When BaCoNi3O8 in R-3m is calculated with DFT (PBEsol), the calculated band gap is 0.00 eV.
We ran PBEsol+DMFT on CrFe3Te4 in P-43m (-3% equibiaxial strain in (001), other strain components zero) and found that its maximum long-time d-shell magnetic moment in the paramagnetic phase is 1.843 μB, its max. d-shell μ_inst is 2.621 μB and its quasiparticle mass enhancement 1/Z is 4.170.
We ran evGW0@r²SCAN on ZrGeO4 in P4/nbm (biaxially strained by +1% in the (001) plane) and found that its calculated lowest direct band-gap energy E_dir is 5.633 eV.
We ran OFR2 on InBi2Se4 in Pbam and found that its DOS near EF (about ±0.4 eV) is 0.308 states/eV per atom.
We ran GFN1-xTB (tight binding) on Pb5Mg2Se2Te5 in R3m (+1.5% biaxial strain in the (0001) plane) and found that its total energy per atom referenced to zero strain is 2.833 meV/atom and its average in-plane stress (tensile positive) is 1.140 GPa.
When C4H8N2O2Se in P-1 (+3% strain along [010], no Poisson relaxation) is calculated with r²SCAN+D3(BJ) (remark: doubtful), the me* is 3.90 m₀.
We ran r2SCAN meta-GGA on Ba2GaTaO6 in Fm-3m (remark: doubtful) and found that its hole effective mass mh* harmonically averaged over directions is 1.299 m₀.
When MgZrCoIn in F-43m is calculated with DFT (PBEsol), the lattice parameter along the a axis is 6.433 Å, the mass density is 7.218 g/cc and the average nearest-neighbor distance is 2.786 Å.
When Sc3Fe2RuSi3 in Amm2 (-1.2% biaxial strain in the (001) plane) is calculated with PBEsol+DMFT, the maximum long-time d-shell magnetic moment in the paramagnetic phase is 0.376 μB, the max. d-shell μ_inst is 1.740 μB and the quasiparticle mass enhancement 1/Z is 1.502.
When Sr2CoAuIn4 in Amm2 is calculated with r²SCAN+rVV10, the V/N is 24.3 Å³ per atom.
We ran DFT-LDA on CaPb2SnTe3S in Pm and found that its me* is 0.33 m₀.
When MgHfPtZn in P42/mmc is calculated with r2SCAN meta-GGA, the V/N is 17.0 Å³ per atom.
We ran MS2 on TaNiPt in C2/m and found that its calculated band gap is 0.00 eV.
We ran HSE06 hybrid DFT on Nb2Sn2S7Se in P3m1 and found that its DOS near EF (about ±0.4 eV) is 0.256 states/eV per atom.
We ran DFT (PBEsol) on VMnCoPd in Pmmm (remark: doubtful) and found that its DOS near EF (about ±0.2 eV) is 0.980 states/eV per atom, its average electron speed at the Fermi level is 2.935 10⁵ m/s, its electron spin polarization in an energy window around EF is -7.07 %, its maximum atom-resolved spin moment is 2.295 μB, its magnetocrystalline anisotropy energy (positive for an easy axis) is -0.014 meV/atom and its E_MCA/V (easy axis positive) is -0.184 MJ/m³.
When ZrVO4 in P2/c (ferromagnetic order) is calculated with DFT (PBEsol), the total magnetic moment per atom is 0.17 μB/atom.
When Sr2NiPd in P6_3/mmc is calculated with r²SCAN+rVV10, the DOS near EF (about ±0.2 eV) is 0.565 states/eV per atom, the electron spin polarization in an energy window around EF is -2.12 % and the maximum atom-resolved spin moment is 0.321 μB.
When MnCo4Ga3 in P4/mmm is calculated with PET-OMat-S (machine-learned potential), the Voigt–Reuss–Hill shear modulus is 74.37 GPa, the VRH Young's modulus is 195.1 GPa, the elastic tensor component C11 is 228.8 GPa, the elastic tensor component C12 is 142.6 GPa, the elastic tensor component C13 is 145.9 GPa and the elastic tensor component C33 is 227.2 GPa.
We ran MS1 on TiMnTe4 in C2/m (at 8 GPa) and found that its DOS near EF (about ±0.2 eV) is 0.410 states/eV per atom, its electron spin polarization in an energy window around EF is 33.96 % and its maximum atom-resolved spin moment is 3.354 μB.
We ran BEEF-vdW on MoC in P6_3/mmc and found that its calculated band gap is 0.00 eV. Experimentally, MoC (phase not stated) has a band gap of 0 eV (a metal, no gap).
We ran vdW-DF-C09 on MgAg2SiTeSe3 in Cm (ordered, space group Cm, 50% unlike pairs) (remark: doubtful: it includes the strain energy of another functional's geometry) and found that its ΔEf is -0.27 eV per atom.
We ran MEAM (force field) on Cr8Co in I4/mmm (+1.2% axial strain in the [100] direction) and found that its V/N is 11.8 Å³ per atom.
We ran r2SCAN meta-GGA on Sr2FeZnO6 in Fm-3m and found that its total magnetic moment per atom is 0.40 μB/atom.
When Sn4H6Cl10Ge4 in P-1 is calculated with rVV10, the Voigt–Reuss–Hill shear modulus is 5.14 GPa, the VRH Young's modulus is 13.45 GPa and the VRH Poisson's ratio is 0.309.